{"compound": "tetragonal sodium aluminum telluride (NaAlTe2)", "space_group": "I4/mcm", "method": "HSE06", "computed min. direct gap [eV]": 2.03}
{"compound": "rhombohedral calcium hexafluoroplatinate(IV)", "space_group": "R-3", "method": "an optimally tuned hybrid (PBE-based, with a spin-orbit correction)", "computed lowest direct band gap minus fundamental band gap from the optimally tuned hybrid [eV]": 0.06}
{"compound": "PrAlGe", "space_group": "I41md", "system": "(110) surface", "method": "r²SCAN", "surface energy [J/m^2]": 1.07}
{"compound": "Sr3La4Cu7O21", "space_group": "R3", "method": "r²SCAN", "magnetic moment [μ_B/atom]": 0.00}
{"compound": "10-µm-thick 3C-BN drift layer with a doping concentration of 1 × 10¹⁶ cm⁻³", "method": "PBE electron-phonon scattering with PBE bands corrected to HSE06, in an energy-diffusion equation", "electron drift speed at breakdown [10⁷ cm/s]": 1.52}
{"compound": "trigonal MgBeNH", "space_group": "P3m1", "method": "r²SCAN", "D_calc [g/cc]": 2.40, "decomposition energy ΔE_d (compound minus competing phases) [meV atom⁻¹]": 119, "crystal binding energy relative to isolated atoms [eV/atom]": 3.90}
{"compound": "BAs containing 10^19 Be atoms/cm³, grown at 900 °C and anion richness 0.2 (0 = anion-poor, 1 = anion-rich)", "method": "VASP (PBEsol)", "remark": "in holes, at the solubility limit", "log₁₀ of the upper limit on doping in cm⁻³": 19.87}
{"compound": "Na3VO4", "space_group": "Pmn21", "method": "r²SCAN", "D_calc [g/cc]": 2.60, "decomposition energy ΔE_d (compound minus competing phases) [meV atom⁻¹]": -101, "crystal binding energy relative to isolated atoms [eV/atom]": 4.75, "observed": "Na3VO4 (cubic): density 2.722 g/cm³"}
{"compound": "neutral OV center in 3C-SiC with Sn at the cap site under (+0.1, +0.1, +2)% strain", "method": "VASP (PBE, k-mesh)", "ZPL energy [eV]": 1.052, "Huang-Rhys factor S": 1.24, "τ_rad [ns]": 70.5}
{"compound": "rutile manganese(IV) oxide", "method": "r2SCAN+U", "magnetic moment [μ_B/atom]": 0.00}
{"compound": "cubic barium lanthanum manganese hydride (BaLaMnH6)", "space_group": "F-43m", "method": "HSE06", "computed band gap [eV]": 1.70}
{"compound": "MOF-74(Zn) with Zn occupying 2 out of 6 metal positions and H on the aromatic rings", "method": "Our DFT code (PBE-D4)", "PH3 binding energy [kJ mol⁻¹]": 66.3, "D_calc [g/cc]": 1.24, "limiting pore aperture [Å]": 11}